Calculated properties

According to r2SCAN, hexagonal Ba3Sn in P63/m has a formation energy of -0.5 eV per atom.

According to r2SCAN+U, orthorhombic Li2Fe2Mo3O12 in Pbcn has a formation energy of -2.0 eV per atom.